DFT results

Q: What does rev-vdW-DF2 give for NiCl2 adsorbed on Al/Ni-terminated NiAl(110) precovered with 22.4 Ni per nm² (0.94 nm² cell) (remark: the surface itself rearranges; the layer rearranges into a higher form than its reference, and a lower one may exist; an adsorbed state may be short-lived)?
A: The shortest bond from adsorbate Ni to surface Ni is 2.40 Å, the shortest bond from adsorbate Cl to surface Ni is 2.18 Å and the longest Ni-Cl bond length within the adsorbate is 2.31 Å.